Calculated properties

| formula | symmetry | case | theory | remark | result |
|---|---|---|---|---|---|
| α-Al2O3 | R-3c | N on O's site next to interstitial Cu, charge +1, spin 1/2, about C1 symmetry, nucleus: Al with 5 O at 1.87 to 1.98 Å and 1 N at 1.99 Å, 3.6 Å from the atom with the most spin | DD-PBE0 on HSE06 geometries | - | quadrupole coupling constant CQ(²⁷Al) -4.82 MHz; spin density integrated over the atom's Voronoi cell 0.008 electrons |
| N_O with added H near the a-HfO2/a-InGaZn4O7 interface | - | distance from interface 1 into the amorphous InGaZn4O7: 0.5 Å | TASK | one site in one model; shallow levels aren't counted; the passivant doesn't stay bonded at the defect; a nearby site is lower; a lower state of another sort isn't counted; includes a wider rearrangement of the stack; a more oxidized form may be more stable; its depth differs with its charge | equilibrium charge state for EF = E_VBM of a-InGaZn4O7 6 e |
| gaseous Si(NMe2)4 | - | name: tetrakis(dimethylamino)silane | binary-encounter-Bethe (BEB) theory on Hartree-Fock orbitals with an ωB97M-V threshold | this method missed its lab check | maximum total ionisation cross section by electron impact 33.5 Å² |
| reaction Ru(C2H5)Cp(CO)2* → Ru(C2H5)Cp(CO)* + CO* on Ru(10-15) precovered with 8.9 NH per nm² | - | surface cell area 1.69 nm² | RPBE//rev-vdW-DF2 | it binds differently on the clean surface | ΔETS relative to the clean surface (gas-phase reference for both) 2.28 eV |
| cluster of 2 ruthenium atoms on hydroxylated monoclinic HfO2(-111) with terminal and bridging OH densities of 2.3 and 2.3 per nm² | - | lowest-energy geometry found, no chemical reaction with the support | PBEsol | the same calculation in r2SCAN+rVV10 missed its lab check; the intact adatom is only metastable; rests on an intact structure that is metastable against reacting with the surface | energy per atom to break the cluster up completely into isolated adatoms on the surface 0.68 eV; adatom detachment energy (one atom, final state an isolated adatom) 1.36 eV |
| an O vacancy near the interface of orthorhombic HfO2(100) on amorphous Al2O3 | - | 4.2 Å into the amorphous Al2O3 from interface 1, at a site bonded to 3 Al | HISS | one site in one model; shallow levels aren't counted; a lower structure may be missing | equilibrium defect charge state for EF at the orthorhombic HfO2 VBM 2 e; thermodynamically stable charge state at EF = E_CBM of orthorhombic HfO2 0.00 e |
| O at an interstitial site in a-InGaZnO4 | - | at a site where it rests at charge 0 as a peroxide ion, with O bonded to Ga at 2.05 Å, and O bonded to In at 2.15 Å, In at 2.21 Å, In at 2.65 Å | HSE06 | a learned potential made the glass; not checked against measurements, and a related check on crystals missed; a single hole may be bound too weakly; one site in one model; includes a lasting rearrangement of the glass | trap depth Ec − Et (-/2-) 1.13 eV; trap level Et − Ev (-/2-) 1.35 eV |
| Ge substituting for one Ti atom 4.2 Å beneath the Si-terminated (021) surface of C49-TiSi2 | - | axis setting a < c < b | r2SCAN+rVV10 on rescaled rev-vdW-DF2 geometries | the same calculation in rev-vdW-DF2 missed its lab check on pure metals; the real surface would probably be partly covered by its own adatoms | Ge_Ti defect formation energy with chemical potentials from solid Ge and solid Ti 5.24 eV |
| monoclinic zirconia | No. 14 | Ru-for-Zr substitution (Ru_Zr), charge 0, spin 1, about C1 symmetry, nucleus: Ru with 6 O at 1.89 to 2.17 Å, part of the defect and with the most spin | DD-PBE0 on HSE06 geometries | - | spin density integrated over the atom's Voronoi cell 1.569 electrons |
| ZB indium phosphide | - | Cu at an interstitial site (Cu_i), charge state +1, free-carrier scattering neglected | HSE06 (partly with r2SCAN force constants) + T-matrix and Boltzmann transport | the same calculation in r2SCAN missed its lab check on dopants that give free carriers; the defect's scattering is probably a little low; rough, as it relaxed to another structure than r2SCAN's; that move may be an artifact of one k-point | n_defect for a 10% reduction in κL at room temperature 1.2e+18 cm^-3; n_defect for a 50% reduction in κL at room temperature 3.8e+19 cm^-3 |
| ordered Hf0.5Zr0.5O2 | No. 7 | Si–O defect pair (Si_Hf–O_i), polar orthorhombic phase, Hf and Zr in alternate (001) planes, charge +1, spin 1/2, about C1 symmetry, nucleus: O with 1 O at 1.31 Å and 1 Si at 1.83 Å, part of the defect and with the most spin | HSE06 | this charge is never the stable one | ¹⁷O isotropic hyperfine coupling constant -53.0 MHz; ¹⁷O dipolar hyperfine coupling T (A∥ = a_iso + 2T) -101 MHz; eQV_zz/h at the ¹⁷O nucleus 12.9 MHz; EFG asymmetry parameter η 0.88; spin density integrated over the atom's Voronoi cell 0.563 electrons; atomic s spin population ρs (PAW sphere) 0.010 electrons |
| bare wurtzite ZnO(10-10) surface | - | surface Zn atom (bonded to 3 O, and to O of the adsorbate; level with the adsorbate-free surface's top heavy atom; one of 4 alike) beside the adsorbed product of the step Ti(OiPr)4 → Ti(OiPr)3* + OiPr*, surface coverage 0.75 nm⁻² | r2SCAN+rVV10 | the product may have lower forms | smallest bonded Zn–O distance 1.87 Å; maximum Zn–O bond length 2.01 Å; bond length between surface Zn and adsorbate O 2.07 Å |